Calculated properties

Calculations on a Zn atom (neighbours O at 1.90, 1.95 and 1.96 Å; H at 1.71 Å; nearest metal Ga at 2.85 Å; 1.71 Å from the defect) at interstitial H (charge -1; as H on metal; nearest metals Zn at 1.7 Å, Ga at 1.7 Å, Zn at 2.6 Å, Ga at 3.2 Å and In at 3.3 Å) in amorphous In-Ga-Zn oxide (In:Ga:Zn = 1:1:2) with HSE06 on r2SCAN geometries (remark: such values missed their lab check; a learned potential made the glass; usually not the lowest form at this charge; includes a lasting rearrangement of the glass) yield a nuclear quadrupole coupling constant C_Q of ⁶⁷Zn of -13.2 MHz and an EFG asymmetry parameter η of 0.24. Calculations on H_i–H_i in rhombohedral lanthanum aluminium oxide (R-3c, no. 167) (net charge +2 e) with DFT (r2SCAN) (remark: such values missed their lab check, which had only other elements) yield an initial-state La 3d core-level shift (CLS) in binding energy vs. pristine bulk, mean over 2 atoms 2.2 Å from the defect centre of 0.11 eV, an initial-state Al 2p core-level shift (CLS) in binding energy vs. pristine bulk, mean over 2 atoms 2.7 Å from the defect centre of 0.46 eV and an initial-state Al 2p core-level shift (CLS) in binding energy vs. pristine bulk, mean over 2 atoms 2.8 Å from the defect centre of 0.48 eV. With r2SCAN ΔSCF, we obtain for the O atom (of those within 4 Å) whose 1s level changes most at an O vacancy holding one H (charge +1) in amorphous InGaZnO_x (In/Ga/Zn molar ratio 1/1/4) (remark: not checked against measurements; a learned potential made the glass; some sites include a lasting rearrangement of the glass) a site-to-site variation (1σ) in the O 1s core-level shift across 18 sites of 0.42 eV. Calculations on neutral In–Sb bond hydrolysis in In(OH)2(H2O)–SbH2 (InSb cluster model) in water (hydrolysis in pure H₂O, 3 explicit waters in addition to the reactants) with LC-ωPBE-D3(BJ)/SMD//B3LYP-D4 (remark: this method missed its lab check; B3LYP-D4 and ωB97M-V disagree, so the saddle may be misplaced; the metal has fewer neighbors than in many solids, so may react far more easily than its film; the metal may hold too few waters; ωB97M-V's barriers on metals are below measured ones) yield a common logarithm of the transition-state theory (TST) rate per bond per second in pure water at 25 °C of -7.8. Calculations on the reactant complex of the gas-phase protolysis InCl3 + CH3C(O)OH → In(CH3C(O)O)Cl2 + HCl (singlet) with r2SCAN-D4//ωB97X-D3(BJ) (remark: not checked against measurements) yield a H − H(separated reactants) at 298 K of -111.9 kJ mol⁻¹. Calculations on an extra Ga atom in amorphous Y2O3 (charge +3, Fermi level at mid-gap, mean over cells' lowest sites) with DFT (r2SCAN) (remark: not checked against measurements; a learned potential made the glass) yield an insertion energy relative to bulk Ga of -0.97 eV and a solution energy referenced to the isolated Ga atom of -3.81 eV. With HSE06 on r2SCAN+rVV10 geometries, we obtain for antipolar orthorhombic Pbca ZrO2 with a gallium cation fraction of 6.25% and a compensating oxygen-vacancy concentration of 1.56% of O sites (in-plane lattice fixed to the polar phase's (001) plane at +1% biaxial strain, most stable orientation of this phase, one Zr30Ga2O63 special quasirandom structure) (remark: not checked against measurements) a highest occupied state relative to that of the polar Pca2_1 film (anion alignment) of -0.02 eV and an anion-aligned conduction band edge, with the polar Pca21 film's conduction band edge as zero of 0.08 eV. With r2SCAN+rVV10, we obtain for Gd,F-codoped monoclinic Hf0.5Zr0.5O2 (P21/c) with Gd on 12.5% of cation sites and F on 6.25% of anion sites (zero stress, one Hf14Zr14Gd4O60F4 special quasirandom structure (SQS)) (remark: not checked against measurements) an ε∞ (mean) of 4.53.